* TaPt2 in Cmcm, (001) surface: r2SCAN specific surface energy 1.96 J m-2
* SrSc2O in R-3m, (11-20) surface: r2SCAN specific surface energy 0.45 J m-2
* SmCdGa in P-62m, (20-21) surface: r2SCAN specific surface energy 1.21 J m-2
* La3Pt4Zn7 in Immm, orthorhombic, (012) surface: r2SCAN specific surface energy 1.10 J m-2
* CaC2-III, (10-1) surface: r2SCAN+rVV10 specific surface energy 0.66 J m-2
* ZrSnSe4 in Imm2, orthorhombic, (013) surface: r2SCAN+rVV10 specific surface energy 0.30 J m-2
* HfMoTc in Imma, (101) surface: r2SCAN specific surface energy 2.99 J m-2
* Fe15GaGe4 in P4/mmm, (001) surface: r2SCAN specific surface energy 2.08 J m-2